crystal; symmetry; system; theory; density of states within about 0.2 eV of the Fermi level [states/eV per atom]
Hf3Te5Se; R3; on the lattice of Ti3Te5Se; rev-vdW-DF2; 0.324